Simulation summary

Q: What does PET-MAD (a learned potential) give for Ge hopping along Si⁰-Si³⁺-O at a Si(110)/SiO2 interface, model D (entry 6: Si-Si 2.37 Å, Si-O-Si 125°)?
A: The hop reaction energy (EFS − EIS) is 0.515 eV and the hopping barrier is 0.984 eV.

Task: estimate the HSE06 (CP2K, on relaxed structures) result for Pd hopping along Si⁰-Si³⁺-CH2(for O) at a Si(111)/SiO2 interface, model A (entry 45: Si-Si 2.36 Å, Si-O-Si 141°).
Answer: hop reaction energy (EFS − EIS) 1.21 eV and hopping barrier 1.29 eV

Q: What does r²SCAN (CP2K, on a learned potential's structure) give for O migration along CH2–Si⁴⁺–CH2 (each CH2 substituting for O) at the Si(001)/SiO2 interface under +7.0% strain (model A, around site 10, Si–O–Si angles 134° and 118°)?
A: The hop reaction energy (EFS − EIS) is -0.435 eV and the hopping barrier is 3.88 eV.

Q: What does PET-MAD (a learned potential) give for N hopping along O-Si⁴⁺-O in amorphous SiO2, model C (around 33: Si-O-Si 126° and 155°)?
A: The hop reaction energy (EFS − EIS) is 0.358 eV and the hopping barrier is 1.85 eV.

Q: What does PET-MAD (a learned potential) give for boron diffusion via the Si⁰–Si²⁺–O pathway at a rough SiO2/Si(001) interface (entry 60: d(Si–Si) = 2.47 Å, ∠Si–O–Si = 171°)?
A: The hop reaction energy (EFS − EIS) is -0.912 eV and the hopping barrier is 1.20 eV.

Task: estimate the PET-MAD (a learned potential) result for O hopping along Ge(for Si⁴⁺)-CH2(for O)-Si⁴⁺ in amorphous SiO2 with an oxygen vacancy (across 37: Si-O-Si 147°) at -6.0% strain.
Answer: hop reaction energy (EFS − EIS) -0.887 eV and hopping barrier 2.03 eV

Task: estimate the PET-MAD (a learned potential) result for Si diffusion via the O–Si⁴⁺–O path around site 25 in a-SiO2 model E (∠Si–O–Si = 120° and 124°, strain ε = +1.5%).
Answer: hop reaction energy (EFS − EIS) 0.295 eV and hopping barrier 1.52 eV

Task: estimate the r²SCAN (VASP, on a learned potential's structure) result for C hop at Si(111)/SiO2 (interface model A, path C–C–C in place of Si³⁺–O–Si⁴⁺, across site 40, θ(Si–O–Si) = 159°).
Answer: hop reaction energy (EFS − EIS) 0.00140 eV and hopping barrier 4.18 eV

Task: estimate the r²SCAN (CP2K, on a learned potential's structure) result for the P jump along the Si(1+)-O-Si(2+) bridge at a roughened Si(001)/SiO2 interface (across 19: 146° Si-O-Si angle).
Answer: hop reaction energy (EFS − EIS) 0.525 eV and hopping barrier 0.525 eV

Task: estimate the HSE06 (CP2K, on relaxed structures) result for the O jump along Si(0)-Si(2+)-O in model B of the SiO2/Si(001) interface (entry 30, with Si-Si bond length 2.37 Å and Si-O-Si bond angle 143°).
Answer: hop reaction energy (EFS − EIS) 5.65 eV and hopping barrier 6.04 eV

Q: What does hybrid DFT (HSE06) give for Al hop via O–Si⁴⁺–O in a-SiO2 (model A, site 79, θ(Si–O–Si) = 137°, 138°, strain ε = -2.5%)?
A: The hop reaction energy (EFS − EIS) is 0.204 eV and the hopping barrier is 1.92 eV.

Q: What does PET-MAD (a learned potential) give for B hopping along Si³⁺-NH(for O)-Si⁴⁺ at a thick rough Si(001)/SiO2 interface, model C (across 12: Si-O-Si 135°) with charge +1?
A: The hop reaction energy (EFS − EIS) is -1.47 eV and the hopping barrier is 0.768 eV.

Q: What does hybrid DFT (HSE06) give for the C diffusion hop along (NH)_O–Si⁴⁺–O in Si(001)/SiO2 interface model A at a strain of +4.8% (around site 4, ∠Si–O–Si = 126° and 162°)?
A: The hop reaction energy (EFS − EIS) is 1.63 eV and the hopping barrier is 3.36 eV.

Q: What does PET-MAD (a learned potential) give for the Ge hop at Si(110)/SiO2 (interface model A, path Si¹⁺-O-C with C replacing Si²⁺, across #10, Si-O-Si = 139°, strain ε = +4.2%)?
A: The hop reaction energy (EFS − EIS) is -1.24 eV and the hopping barrier is 1.40 eV.

Task: estimate the PET-MAD (a learned potential) result for Si hopping along Ge(for Si³⁺)-CH2(for O)-Si⁴⁺ at a Si(110)/SiO2 interface, model D (across 3: Si-O-Si 125°) at -3.0% strain.
Answer: hop reaction energy (EFS − EIS) 0.805 eV and hopping barrier 0.867 eV

Task: estimate the PET-MAD (a learned potential) result for the Ga jump along O-Y-O, with Y replacing Si⁴⁺, at a +4.0%-strained Si(110)/SiO2 interface (model C, around site 1, ∠Si-O-Si = 123° and 144°).
Answer: hop reaction energy (EFS − EIS) 0.0679 eV and hopping barrier 0.0679 eV

Task: estimate the hybrid DFT (HSE06) result for the Li diffusion step along the Si⁰–Si³⁺–O linkage for entry 22 (Si–Si = 2.42 Å, Si–O–Si = 142°) of thick Si(001)/SiO2 interface model H.
Answer: hop reaction energy (EFS − EIS) -0.199 eV and hopping barrier 0.267 eV

Task: estimate the PET-MAD (a learned potential) result for Be migration in the +1 charge state along the Si⁰–Si²⁺–O path at the Si(001)/SiO2 interface under +8.0% strain (model A, entry 20, Si–Si distance 2.36 Å, Si–O–Si angle 139°).
Answer: hop reaction energy (EFS − EIS) -1.28 eV and hopping barrier 1.51 eV

Q: What does r²SCAN (VASP, on a learned potential's structure) give for S migration along Si³⁺–O–Si⁴⁺ in model C of the Si(110)/SiO2 interface (across site 32, Si–O–Si bond angle 155°)?
A: The hop reaction energy (EFS − EIS) is -0.481 eV and the hopping barrier is 0.306 eV.

Q: What does PET-MAD (a learned potential) give for Se hopping along O-Si⁴⁺-O at a Si(001)/SiO2 interface, model B (around 21: Si-O-Si 150° and 141°) at +6.0% strain?
A: The hop reaction energy (EFS − EIS) is -0.836 eV and the hopping barrier is 0.989 eV.

Task: estimate the PET-MAD (a learned potential) result for Na hopping along Si⁰-Si²⁺-O at a Si(001)/SiO2 interface, model A (entry 11: Si-Si 2.33 Å, Si-O-Si 138°) at +4.3% strain.
Answer: hop reaction energy (EFS − EIS) -1.42 eV and hopping barrier 0.315 eV

Q: What does PET-MAD (a learned potential) give for Zn migration along Si⁴⁺-O-Si⁴⁺ in amorphous SiO2 (model B, across site 33, Si-O-Si angle 140°) under +10.0% strain?
A: The hop reaction energy (EFS − EIS) is -0.0331 eV and the hopping barrier is 2.99 eV.

Task: estimate the PET-MAD (a learned potential) result for P hop at Si(110)/SiO2 (interface model A, ε = +2.2%, path C→O→Si⁴⁺, C in place of Si³⁺, across bridge 19, θ(Si-O-Si) = 143°).
Answer: hop reaction energy (EFS − EIS) 1.12 eV and hopping barrier 1.90 eV

Task: estimate the PET-MAD (a learned potential) result for S diffusion via Ge (replacing Si¹⁺) → Po (replacing O) → Ge (replacing Si⁴⁺) in Si(111)/SiO2 interface model C (across 30, ∠Si–O–Si = 144°).
Answer: hop reaction energy (EFS − EIS) 0.409 eV and hopping barrier 1.21 eV

Q: What does HSE06 (VASP, on a learned potential's structure) give for Ga hopping along O-Sc(for Si⁴⁺)-O at a thick Si(001)/SiO2 interface, model C (around 2: Si-O-Si 129° and 114°)?
A: The hop reaction energy (EFS − EIS) is 0.238 eV and the hopping barrier is 0.463 eV.

Q: What does PET-MAD (a learned potential) give for the phosphorus jump along the O–Sn–O linkage, where tin replaces Si⁴⁺, around site 20 in model A of the Si(001)–SiO2 interface (Si–O–Si bond angles 144° and 132°)?
A: The hop reaction energy (EFS − EIS) is -0.579 eV and the hopping barrier is 0.818 eV.